Calculations on platinum in an interstitial position in α-aluminum oxide (charge -1, spin 1/2, about C1 symmetry, nucleus: O with 3 Al at 1.77 to 1.95 Å, 2.68 Å from the atom with the most spin) with r2SCAN on HSE06 geometries (remark: this charge is never the stable one) yield a quadrupole coupling eQVzz/h of ¹⁷O of 1.66 MHz and a net spin on the atom (in its Voronoi cell) of 0.019 electrons.
With r2SCAN on HSE06 geometries, we obtain for a substitutional ruthenium impurity at the zirconium site in monoclinic zirconium dioxide (charge +2, spin 1, about C1 symmetry, nucleus: O with 1 Ru at 2.11 Å, 3 Zr at 2.22 to 2.32 Å and 2 O at 2.38 to 2.40 Å, 2.11 Å from the atom with the most spin) (remark: the ground state is unsure) a quadrupole coupling eQVzz/h of ¹⁷O of -6.63 MHz and a net spin on the atom (in its Voronoi cell) of -0.023 electrons.
With DD-PBE0 on HSE06 geometries, we obtain for a pair made of a substitutional niobium impurity at the hafnium site and a substitutional sulfur impurity at the oxygen site in monoclinic hafnia (space group P21/c) (charge -1, spin 1, on the O site with 3 Hf at a mean 2.08 Å, about C1 symmetry, nucleus: O with 2 Hf at 2.02 to 2.05 Å and 1 Nb at 2.16 Å, 2.16 Å from the atom with the most spin) (remark: the sign means little, as η is near 1) a quadrupole coupling eQVzz/h of ¹⁷O of -1.85 MHz.
With r2SCAN on HSE06 geometries, we obtain for a pair made of a substitutional lanthanum impurity at the zirconium site and a substitutional yttrium impurity at the zirconium site in HZO (space group Pc) (polar orthorhombic phase, Hf and Zr in alternate (001) planes, charge -1, spin 1/2, about C1 symmetry, nucleus: O with 1 O at 2.12 Å, 2 Hf at 2.18 to 2.26 Å, 1 Zr at 2.21 Å and 1 Y at 2.38 Å, 2.12 Å from the atom with the most spin) (remark: this charge is never the stable one) a quadrupole coupling eQVzz/h of ¹⁷O of -5.90 MHz and a net spin on the atom (in its Voronoi cell) of 0.365 electrons.